Calculated properties

Q: What does rev-vdW-DF2 give for Ru(CH2CHCHCH2)(PhEt) adsorbed on Ru(0001) precovered with 0.6 PhEt per nm² (1.59 nm² cell, PhEt: ethylbenzene)?
A: The nearest-neighbor distance from adsorbate Ru to surface Ru is 2.47 Å, the closest C(ads)–Ru(surf) contact is 2.14 Å, the maximum Ru–C bond distance in the adsorbate is 2.27 Å and the longest carbon-carbon bond length in the adsorbate is 1.52 Å.